{"compound": "tetragonal LiBO2", "space_group": "P41212", "method": "DFT (r2SCAN)", "elastic shear modulus [GPa]": 115, "modulus of elasticity [GPa]": 281}
{"compound": "hexagonal ZrRe6B3", "space_group": "P63mc", "method": "DFT (r2SCAN)", "elastic shear modulus [GPa]": 145, "modulus of elasticity [GPa]": 379}
{"compound": "monoclinic Zn7Fe22O40", "space_group": "Cm", "method": "r²SCAN+U", "elastic shear modulus [GPa]": 72, "modulus of elasticity [GPa]": 189}
{"compound": "hexagonal Sr3PbO", "space_group": "P63/mmc", "method": "DFT (r2SCAN)", "elastic shear modulus [GPa]": 25, "modulus of elasticity [GPa]": 60}
{"compound": "beta′-As2Te3", "method": "r²SCAN+D4", "elastic shear modulus [GPa]": 18, "modulus of elasticity [GPa]": 44}
{"compound": "tetragonal Co4Pd6Pt4Be", "space_group": "I4/mmm", "method": "DFT (PBEsol)", "elastic shear modulus [GPa]": 88, "modulus of elasticity [GPa]": 233}
{"compound": "monoclinic Y6FeNi", "space_group": "P21/m", "method": "DFT (r2SCAN)", "elastic shear modulus [GPa]": 19, "modulus of elasticity [GPa]": 50}
{"compound": "trigonal ScTiRuO6", "space_group": "P312", "method": "r²SCAN+U", "elastic shear modulus [GPa]": 90, "modulus of elasticity [GPa]": 233}